Ni4GaAl3 (R3) / r2SCAN / elastic modulus c11: 281 GPa / elastic modulus c12: 110 GPa / elastic modulus c13: 116 GPa / elastic modulus c33: 285 GPa / elastic modulus c44: 89.7 GPa / elastic modulus c14: 12.6 GPa
MgGa₂P₂ (P6₃/mmc, No. 194) / r2SCAN / elastic modulus c11: 155 GPa / elastic modulus c12: 42.3 GPa / elastic modulus c13: 35.3 GPa / elastic modulus c33: 154 GPa / elastic modulus c44: 38.8 GPa